Calculated properties

crystal & symmetry & system & observed & method & remark & result \\
\hline
monoclinic RuPSe & No. 14 & $\mathrm{I_{Se}}$, Δμ at the growth limit of lowest defect ΔH$_f$ & - & r2SCAN with HSE06 band edges & - & formation energy with Fermi level in mid gap 2.56 eV \\
tetragonal Zr$_4$ON & No. 109 & (101) face, outermost layer Zr, subsurface Zr$_2$O, Zr and N & - & r2SCAN & - & work function 3.92 eV \\
cubic ZrCu$_2$Zn & No. 225 & dilute Sn solute & - & r2SCAN & it replaces Zn; with a chemical potential of -0.35 eV for the replaced atom & heat of solution from its element -0.67 eV \\
rhombohedral Y$_8$GeP$_3$S$_4$ & No. 166 & (01$\bar{1}$2) face, outermost layer Y$_4$GePS$_2$, subsurface Y$_4$P$_2$S$_2$ & - & r2SCAN & - & work function 3.03 eV \\
triclinic ordered GeSe$_{0.75}$S$_{0.25}$ & No. 2 & $\mathrm{As_{Ge}}$, 2i site at (0.24, 0.87, 0.38), under the growth conditions most favorable for the defect & - & r2SCAN+rVV10 with HSE06 band edges & - & formation energy with Fermi level at valence band top (charge +1) 0.34 eV; formation energy with Fermi level at valence band top (charge 0) 1.34 eV; formation energy with Fermi level at valence band top (charge -1) 2.06 eV \\
triclinic K$_3$AlP$_2$ & No. 2 & $\mathrm{P_{Al}}$, 2i site at (0.34, 0.61, 0.99), under the growth conditions most favorable for the defect & - & r2SCAN+rVV10 with HSE06 band edges & - & formation energy with Fermi level at valence band top (charge +2) -0.18 eV \\
fergusonite LuNbO4 & C2/c & F on O's site, site 8f at 0.17 0.29 0.66 & - & HSE06 & further charges may be stable & transition level above valence band (+1/0) 3.93 eV; transition level below conduction band (+1/0) 1.30 eV \\
triclinic C$_7$H$_7$KO$_6$S & No. 2 & (010) face, outermost layer H, subsurface O, from the bulk band edges & - & r2SCAN+rVV10 & - & electron affinity 3.12 eV \\
α-quartz silicon dioxide & - & interstitial H diffusion, singly positive & - & RPA+ on HSE06's orbitals & this method missed its lab check & migration barrier (along [0 0 1]) 0.40 eV \\
orthorhombic TaNi$_2$TeSe & No. 62 & (001) face, outermost layer TeSe, subsurface 2 Ni & - & r2SCAN+rVV10 & - & cleavage energy 24.8 meV/Å²; tensile surface stress averaged over directions 0.2 N/m \\
marcasite-type nickel diselenide & No. 58 & (010) face, outermost layer Se, subsurface Ni & - & r2SCAN & - & outer atoms move out from slab middle (Se) -0.01 Å \\
wurtzite silicon carbide & - & (10$\bar{1}$0) face, outermost layer SiC, subsurface SiC, from the bulk band edges & SiC (4H, P63mc): electron affinity 3.8 eV (approximate value) & HSE06 & - & electron affinity 2.97 eV \\